With LDA on PBEsol geometries, we obtain for anti-site disordering in molybdenum disilicide [I4/mmm] (LRO parameter η = 0.50 (η = 1 perfectly ordered, η = 0 random), spins initialized parallel) (remark: the lattice partly rebuilt itself on relaxing; a cell changed shape, which a film might not allow; relaxed without spin) a mean size of an atom's magnetic moment of 0.00 μB and a largest size of an atom's magnetic moment of 0.00 μB. Calculations on N atoms randomly occupying interstitial sites in cobalt monosilicide [P213] (c = 12.0/100 per lattice site, FM starting guess) with LDA on PBEsol geometries (remark: not fully relaxed) yield a mean size of an atom's magnetic moment of 0.00 μB and a largest size of an atom's magnetic moment of 0.01 μB. With PBEsol, we obtain for randomly distributed Co vacancies in dicobalt silicide [Pnma] (6.2 per 100 lattice sites, i.e. 9% of the Co sublattice, ferromagnetic initialization) (remark: any ferromagnetism of this host is weak, and may not be real) a mean size of an atom's magnetic moment of 0.10 μB and a largest size of an atom's magnetic moment of 0.51 μB.